Computed values

* Mg3Pd intermetallic (space group P63cm), O_i (q = 0) defect, 24-site supercell: DFT (LDA) DOS near EF (about ±0.4 eV) 0.379 states/eV per atom
* Hf3AlC2 MAX phase, V_Hf (q = 0) defect (6-fold site), 36-site supercell: v2-sregTM DOS near EF (about ±0.4 eV) 0.279 states/eV per atom